Task: estimate the optB88-vdW//rev-vdW-DF2 result for the reaction Rh(s) + O2(g) → RhO2(s) (remark: not checked against measurements).
Answer: ΔEel for the reaction -3.05 eV, free energy change of the reaction at 200 °C, 1 bar of each gas -2.07 eV, free energy change of the reaction at 300 °C, 1 bar of each gas -1.87 eV and free energy change of the reaction at 400 °C, 1 bar of each gas -1.68 eV

Q: What does HISS give for an O vacancy in amorphous In-Ga-Zn oxide (In:Ga:Zn = 4:1:1) (remark: a learned potential made the glass; leaves out levels buried in the valence band; some of its traps are shallow in r2SCAN, and may ionise in a larger cell)?
A: The σ of the occupied KS defect level over sites, charge 0 is 0.46 eV.

Task: estimate the HSE06 on r2SCAN+rVV10 geometries result for a free-standing (001) slab of monoclinic (P21/c) Hf0.5Zr0.5O2 with 6 cation layers (alternating Hf/Zr layers, coverage of 1 H2O per 27 Å² surface cell on each side) (remark: not checked against measurements; sensitive to the arrangement of H; the k-mesh can miss a band edge).
Answer: electron affinity (EA) from the bulk conduction band minimum, higher-vacuum-level face 2.44 eV and electron affinity (EA) based on the bulk conduction band edge, on the side where the vacuum level is lower 2.35 eV

Q: What does PBE0-D3(BJ)//ωB97X-D3(BJ) give for dissociative electron capture by gaseous SiH2I2 to give SiH2I⁻ and atomic iodine (remark: not checked against measurements)?
A: The Eth (thermochemical, 0 K) is 0.97 eV.

Q: What does HSE06 on r2SCAN geometries give for an O atom (bonded to 1 Ga and 3 Zn; 3.83 Å from the defect) at interstitial H (charge -1; as a hydroxyl; nearest metals Ga at 2.5 Å, Ga at 2.5 Å, Ga at 2.8 Å, Ga at 2.9 Å and In at 3.0 Å) in non-crystalline InGaZnO4 (remark: such values missed their lab check; a learned potential made the glass; metals trap two of the electrons, and in HSE06 such forms are almost never as stable as charge +1; includes a lasting rearrangement of the glass; the sign means little, as η is near 1)?
A: The ¹⁷O quadrupolar coupling constant C_Q is -2.87 MHz.

Q: What does rev-vdW-DF2 give for the reaction cyclo[CH2CH2CH2CH2CHCH]* → cyclo[CH2CH2CH2CHCHCH]* + H* on Co(0001) (remark: not checked against measurements)?
A: The energy change of the surface reaction, each species adsorbed on its own is -0.31 eV.

Q: What does r2SCAN ΔSCF on r2SCAN+rVV10 geometries give for a surface O atom (bonded to H and Hf, and to Hf of the adsorbate; donating an H bond to O; 0.3 Å above the adsorbate-free surface's top heavy atom) beside intact adsorbed HfCl4 on hydroxylated m-HfO2(-111) slab with 2.3 singly coordinated and 2.3 bridge-bonded OH groups per nm² of surface (coverage 0.76 × 10¹⁴ cm⁻²) (remark: its lab check passed, but had no case like this; partly dissociated, with a bond stretched by over 18%; at best metastable, as a reacted form is lower; a bond of the surface opens)?
A: The binding energy Eb of the oxygen 1s level with respect to the vacuum level of the surface without adsorbates (calibrated to one measured line) is 536.39 eV, the O 1s chemical shift referenced to the substrate's own O 1s line is 1.18 eV, the O 1s BE shift from the substrate line (initial-state part only) is 0.34 eV and the O 1s final-state shift vs. the substrate line is 0.84 eV.

Task: estimate the transition-state theory on r2SCAN+rVV10 result for tricarbonyl(trimethylenemethane)ruthenium adsorbed on a full inhibitor layer of benzotriazole (bound by benzotriazole + OH* → C6H4N3* + H2O; 2.1 per nm²) on non-crystalline SiO2 with 4.1 surface OH groups per square nanometer (surface cell area 1.45 nm², p = 10 Pa) (remark: not checked against measurements; one patch of a glass that a learned potential made; the slab has a lower form; with estimated vibrations).
Answer: common logarithm of the fraction of sites occupied by the intact molecule at equilibrium at 250 °C, disregarding reactions -6.9

Q: What does r2SCAN ΔSCF on r2SCAN+rVV10 geometries give for an F atom (bonded to 2 Cu of the surface) of intact adsorbed IF5 on bare Cu(111) (coverage 1.14 per nm²) (remark: its lab check passed, but had no case like this; partly dissociated, with a bond stretched by over 18%)?
A: The F 1s BE (vs. EF, one-point calibration to experiment) is 683.00 eV.

Task: estimate the transition-state theory on HSE06-D3(BJ)//r2SCAN+rVV10 result for bis(ethylcyclopentadienyl)ruthenium adsorbed on a full inhibitor layer of aniline (bound by aniline + OH* → C6H6N* + H2O; 3.6 per nm²), less one molecule per cell, on model of the native oxide film on cobalt, wurtzite CoO(0001) with bridging OH at a surface density of 5.7 nm⁻² (surface cell area 1.40 nm², p = 10 Pa) (remark: not checked against measurements; the reference layer relaxed to a lower form; with estimated vibrations).
Answer: common logarithm of the fraction of sites occupied by the intact molecule at equilibrium at 250 °C, disregarding reactions -4.5

Task: estimate the PBE0-D3(BJ)//ωB97X-D3(BJ) result for MoH2F4 → MoHF4 + H (gas phase) (remark: not checked against measurements).
Answer: BDE at 0 K 1.48 eV

Task: estimate the RPBE//rev-vdW-DF2 result for Co(CO)3 on CoSi2(111) with Si termination and an Co precoverage of 2.7 per nm² (supercell area of 1.12 nm²) (remark: the same calculation in rev-vdW-DF2 missed its lab check on clean surfaces).
Answer: E_f (vs. Co(s), CH4(g), H2O(g), H2(g)) 4.20 eV

Q: What does transition-state theory on optB88-vdW//r2SCAN+rVV10 give for the reaction MoCl5 → MoCl4* + Cl* at a full inhibitor layer of butanal (bound by butanal → C4H7O* + ½ H2; 5.9 per nm²), less one molecule per cell, on clean molybdenum (110) surface (surface cell area 1.54 nm², p = 10 Pa) (remark: not checked against measurements; each molecule is taken to wait as the bound ion; from a constrained structure, not a true saddle; other bonds change too; the inhibitors move aside, over an unknown barrier; the top may be a constrained point on the way into the layer; with estimated vibrations)?
A: The log10 of the backward rate constant (s⁻¹) at 400 °C is -1.5.

Q: What does DFT-LDA give for polar o-Hf0.5Zr0.5O2 with 6.25% of the cations replaced by Ce ((001) film, -1% biaxial strain, Hf15Zr15Ce2O64 SQS cell, homogeneous polarization switching with polar and spacer layers interchanged) (remark: the same calculation in r2SCAN+rVV10 missed its lab check; real films switch at far lower fields)?
A: The forward intrinsic coercive field (maximum-slope estimate from the switching path) is 11.6 MV/cm and the Ec,int from the path's maximum slope, backward direction is 11.5 MV/cm.

Q: What does rev-vdW-DF2 give for the surface reaction Al(CH3)3_ads → Al(CH3)2_ads + CH3_ads on Ru(0001) with an Al precoverage of 13.8 × 10¹⁴ atoms/cm² (supercell area of 1.02 nm²) (remark: this method missed its lab check on clean surfaces' barriers; the surface itself rearranges)?
A: The transition-state energy referenced to the vapor-phase reactant is -0.46 eV.

Q: What does DFT (r2SCAN) give for a Zn atom (bonded to 4 O; 2.33 Å from the defect) at interstitial H (charge +1; as a hydroxyl; nearest metals Zn at 2.3 Å, In at 2.3 Å, Zn at 2.4 Å, Ga at 2.7 Å and Zn at 3.0 Å) in amorphous In-Ga-Zn oxide (In:Ga:Zn = 2:1:3) (remark: not checked against measurements; a learned potential made the glass; without the cell's charged background, about 0.2 eV higher per unit of positive charge; with the core hole its sign may differ)?
A: The Zn 1s binding energy shift in the initial-state approximation, relative to the Zn mean in the pristine film is -0.07 eV and the defect-induced initial-state shift in the Zn 1s binding energy of the same atom is 0.18 eV.

Q: What does LAK ΔSCF on r2SCAN geometries give for a Hf atom (bonded to 7 O at 2.05 to 2.81 Å and 1 N at 2.82 Å; bonded to the added O; 2.8 Å into the amorphous HfO2 from the electrode's outer plane) at interstitial O (1.7 Å into the amorphous HfO2 from the electrode's outer plane) in a stack of amorphous HfO2 film with TiN(001) top and bottom electrodes (remark: atoms' shifts narrowly missed their lab check; one small model of the interface; the stack has a lower, rebuilt form; includes a wider rearrangement of the stack; atoms move off their sites; without the defect, a final state screened by an electron from the metal, up to 1 eV under the poorly screened one; a final state screened by an electron from the metal, up to 1 eV under the poorly screened one; the frozen core made Hf's shifts 21% too large in test molecules)?
A: The ΔEB(Hf 4f) relative to the same atom in the defect-free system is 1.04 eV.

Task: estimate the scalar-relativistic MP2 result for a neutral Ni atom interacting with a neutral Hf atom in vacuum (lowest state found, classical two-body scattering using the repulsive portion of V(R), COM collision energy) (remark: not checked against measurements; less sure, as one determinant describes the pair poorly; far from CCSD(T), as second order isn't enough).
Answer: elastic momentum-transfer cross section Qm at 100 eV 3.88 Å² and elastic momentum-transfer cross section Qm at 300 eV 2.60 Å²

Task: estimate the r2SCAN+rVV10 result for polar orthorhombic (Pca21) ZrO2 with Ba on 3.12% of the cation sites and compensating vacancies on 1.56% of the O sites ((001) film at +3% biaxial strain, one quasi-random Zr31BaO63 cell, single domain, axis 1 the long one and 3 along the polarization as counted from fluorite) (remark: not checked against measurements).
Answer: elastic tensor component C44 72 GPa, elastic tensor component C55 42 GPa and elastic tensor component C66 74 GPa

Q: What does PBE0-D3(BJ)//ωB97X-D3(BJ) give for the gas-phase ion-pair formation e⁻ + GaHMeCl → GaMeCl⁺ + H⁻ + e⁻ (remark: not checked against measurements)?
A: The Eth (thermochemical, 0 K) is 9.58 eV.

Q: What does B2GP-PLYP-D3(BJ)//ωB97X-D3(BJ) give for the gas-phase dissociation FeCl(CO)4 → FeCl(CO)3 + CO (remark: not checked against measurements; a ground state's spin is unsure)?
A: The BDE at 0 K is 1.25 eV.

Q: What does RPBE give for the coincidence interface of Al-terminated θ-CuAl2(001) with O-terminated α-quartz SiO2(0001) (domain-matched at 3:5 surface unit cells, 15° twist, SiO2 carrying strains of 3.5% and -0.4%) (remark: the same calculation in r2SCAN missed its lab check; an idealized interface; the partner is strained, as a thick film wouldn't be; a lower structure may exist; the partner has distorted; the bare oxygen-rich face may have a lower form)?
A: The W_adh is 4.71 J m⁻² and the work of separation along the original interface plane, each face keeping its interfacial atoms is 4.71 J m⁻².

Task: estimate the transition-state theory on rev-vdW-DF2//r2SCAN+rVV10 (no better than guessing on published processes) result for the initial uptake of tricarbonyl(trimethylenemethane)ruthenium after the inhibitor pentanenitrile (100 Pa; a layer with a one-molecule gap in each cell wherever it stays) on clean ruthenium (0001) versus OH-terminated amorphous SiO2 (4.1 OH/nm²) (at 10 Pa precursor) (remark: this method missed its lab check on sticking probabilities; first steps on ideal surfaces, not a film's selectivity; one patch of a glass that a learned potential made; the limits are for a further step that takes 1 s or no time; the reference surface relaxed to a lower form; the slab has a lower form; this approach missed its lab check on selectivity; uptake on Ru(0001) may be too high).
Answer: minimum log10 ratio of the uptake rate on Ru(0001) to that on SiO2 at 250 °C 7.9, minimum log10 ratio of the uptake rate on Ru(0001) to that on SiO2 at 350 °C 7.5, upper limit of log10 of the uptake rate on Ru(0001) over that on SiO2 at 250 °C 10.3 and upper limit of log10 of the uptake rate on Ru(0001) over that on SiO2 at 350 °C 11.6

Q: What does LAK on r2SCAN geometries give for InP (F-43m) with Si on 3.12% of the In sites (6.1×10²⁰ cm⁻³) (periodic array of neutral dopants, at the undoped r2SCAN+rVV10 lattice, no spin-orbit coupling) (remark: not checked against measurements)?
A: The number of free electrons donated by each dopant atom is 1.